Simulation summary

Li₂HOCl [Pnma, No. 62], (001) in-plane biaxial strain of +2.4% by DFT (PBE) => calculated direct band gap 5.270 eV
MgPbSSe [R3m, No. 160], (11-20) in-plane biaxial strain of -0.8% by DFT (PBE) => calculated direct band gap 1.118 eV
Al3P2As [P3m1], +1.5% uniaxial strain along [0001] by GW (G₀W₀@PBE) => calculated direct band gap 3.130 eV
BaAl₂TiO₆ [P4/mmm, No. 123] by LDA (VWN) => calculated direct band gap 0.888 eV
hexagonal lanthanum oxysulfide, +2.4% biaxial strain in (11-20), no Poisson relaxation by HSE06@PBE => calculated direct band gap 4.620 eV
SnWO₅ [Pm, No. 6] by PBE0@PBE => calculated direct band gap 3.366 eV
ScGeBi₃Te₇ [P3m1, No. 156] by HSE06 hybrid DFT => calculated direct band gap 1.178 eV
Sc₂LuAlO₆ [P-6m2, No. 187], [0001] axis strained uniaxially by +3% by HSE06 hybrid DFT => calculated direct band gap 5.190 eV